DFT results

## KNa₂LaI₆ (space group R3)
PET-MAD-S 1.6 (machine-learned potential) results
formation energy: -1.78 eV per atom

## Ba₃RhO₆ (space group C2/m)
DFT (r2SCAN) results
remark: not the ground state
net magnetic moment: 0.30 μB per atom

## Fe₂NiSi (space group F-43m)
r2SCAN+rVV10 results
formation energy: -0.32 eV per atom

## herzenbergite (tin monosulfide)
DFT (r2SCAN) results
longest distance from Sn to its first shell of neighbours: 2.641 Å